Crystal & Case & Functional & Result \\
\hline
isolated Pd⁰–Ir⁰ atom pair & lowest-energy electronic solution found & scalar-relativistic r²SCAN & E(next) − E(lowest) for the electron configurations found at R = 0.45 Å 0.35 eV; E(next) − E(lowest) for the electron configurations found at R = 0.5 Å 0.55 eV; E(next) − E(lowest) for the electron configurations found at R = 0.6 Å 0.42 eV; E(next) − E(lowest) for the electron configurations found at R = 0.7 Å 0.21 eV; E(next) − E(lowest) for the electron configurations found at R = 0.8 Å 0.61 eV; E(next) − E(lowest) for the electron configurations found at R = 1.1 Å 0.68 eV \\
isolated K⁰–Hf⁰ atom pair & lowest-energy electronic solution found & scalar-relativistic r²SCAN & E(next) − E(lowest) for the electron configurations found at R = 1.5 Å 0.35 eV; E(next) − E(lowest) for the electron configurations found at R = 1.6 Å 0.42 eV; E(next) − E(lowest) for the electron configurations found at R = 1.8 Å 0.46 eV; E(next) − E(lowest) for the electron configurations found at R = 2 Å 0.45 eV; E(next) − E(lowest) for the electron configurations found at R = 2.2 Å 0.36 eV; E(next) − E(lowest) for the electron configurations found at R = 2.4 Å 0.30 eV \\